Si$_{2}$N$_{2}$O, knocked-on silicon atom, sinoite structure, axes c < b < a, bonded to 3 N and 1 O, 200-atom cell at 0 K, kicked along [-0.25 0.69 1], 46° from pointing at a bonded neighbour, on a line that passes 0.5 Å from the O atom 3.3 Å ahead, one trajectory after a recoil of 46.9 eV by r2SCAN (remark: not checked against measurements) → stored energy of the relaxed damage 8.22 eV
GaN (P6$_{3}$mc, #186), knocked-on nitrogen atom, wurtzite structure, bonded to 4 Ga, 192-atom cell at 0 K, kicked about 3° off [000-1], 3° from pointing at a bonded neighbour, on a line that passes 0.1 Å from the Ga atom 1.9 Å ahead by r2SCAN molecular dynamics (remark: not checked against measurements) → stored energy of the relaxed damage for a recoil energy of 74 eV 8.16 eV
GaSb (F-43m, #216), knocked-on antimony atom, bonded to 4 Ga, 144-atom cell at 0 K, kicked along [-0.08 -1 -0.75], 33° from pointing at a bonded neighbour, on a line that passes 0.7 Å from the Sb atom 4.3 Å ahead, one trajectory after a recoil of 17.2 eV by r2SCAN (remark: not checked against measurements) → stored energy of the relaxed damage 3.78 eV
ZnGaInO$_{4}$, knocked-on oxygen atom, layered, Ga/Zn-ordered structure, axes b < a < c, bonded to 2 Ga and 2 Zn, 182-atom cell at 0 K, kicked along [0.73 1 0.09], 38° from pointing at a bonded neighbour, on a line that passes 0.5 Å from the O atom 3.2 Å ahead, one trajectory after a recoil of 15.7 eV by RPBE on r2SCAN geometries (remark: not checked against measurements) → stored energy of the relaxed damage 5.27 eV
InGaAs2, recoiling In atom, CuAu-ordered zinc blende structure, bonded to 4 As, 144-atom cell at 0 K, kicked along [0.59 -0.24 1], 47° from pointing at a bonded neighbour, on a line that passes 1.1 Å from the As atom 4.7 Å ahead, one trajectory after a recoil of 13.1 eV by HSE06 on r2SCAN geometries (remark: not checked against measurements) → stored energy of the relaxed damage 4.03 eV
WS$_{2}$, knocked-on sulfur atom, 2H polytype, bonded to 3 W, 168-atom cell at 0 K, at r2SCAN+rVV10's lattice, kicked about 3° off [11-20], 47° from pointing at a bonded neighbour, on a line that passes 0.2 Å from the S atom 3.2 Å ahead by r2SCAN molecular dynamics (remark: not checked against measurements) → stored energy of the relaxed damage for a recoil energy of 24.8 eV 6.46 eV
Sb$_{2}$Te$_{3}$, knocked-on tellurium atom, tetradymite structure, bonded to 6 Sb, 140-atom cell at 0 K, at r2SCAN+rVV10's lattice, kicked along [0.66 -1 0.34 -0.02], 48° from pointing at a bonded neighbour, on a line that passes 0.9 Å from the Te atom 4.2 Å ahead, one trajectory after a recoil of 15.7 eV by RPBE on r2SCAN geometries (remark: not checked against measurements) → stored energy of the relaxed damage 3.48 eV
SiC (P6$_{3}$mc, #186), knocked-on silicon atom, 4H polytype, on one of the polytype's inequivalent sites, bonded to 4 C, 192-atom cell at 0 K, kicked about 3° off [000-1], 68° from pointing at a bonded neighbour, on a line that passes 0.2 Å from the C atom 3.1 Å ahead, one trajectory after a recoil of 42.8 eV by HSE06 on r2SCAN geometries (remark: not checked against measurements) → stored energy of the relaxed damage 6.44 eV